Calculations on Tl₄In₃AlS₈ [Cc] (carriers: holes) with HSE06 with spin-orbit coupling where it matters, averaged at 300 K, over all directions yield a direction-averaged hole mass from HSE06 of 0.49 m₀.
Calculations on Cu2MgSiTe4 [I-42m] (carriers: holes) with HSE06 with spin-orbit coupling where it matters, averaged at 300 K, over all directions yield a direction-averaged hole mass from HSE06 of 0.45 m₀.
With HSE06 with spin-orbit coupling where it matters, averaged at 300 K, over all directions, we obtain for Ga₃AsS₃ [P222₁] (carriers: holes) a direction-averaged hole mass from HSE06 of 0.85 m₀.
With HSE06 with spin-orbit coupling where it matters, averaged at 300 K, over all directions, we obtain for Mg4As2Te [I-4m2] a direction-averaged hole mass from HSE06 of 0.84 m₀.
With HSE06 with spin-orbit coupling where it matters, averaged at 300 K, over all directions, we obtain for BaAl2Te4 [I422] a direction-averaged hole mass from HSE06 of 0.65 m₀.
With HSE06 with spin-orbit coupling where it matters, averaged at 300 K, over all directions, we obtain for ZnBe3Se4 [C2] a direction-averaged hole mass from HSE06 of 0.60 m₀.
Calculations on ThHfN2Te [I-4m2] with HSE06 with spin-orbit coupling where it matters, averaged at 300 K, over all directions yield a direction-averaged hole mass from HSE06 of 0.58 m₀.
Calculations on SrAl₂Te₄ [P4/nbm] (carriers: holes) with HSE06 with spin-orbit coupling where it matters, averaged at 300 K, over all directions yield a direction-averaged hole mass from HSE06 of 0.56 m₀.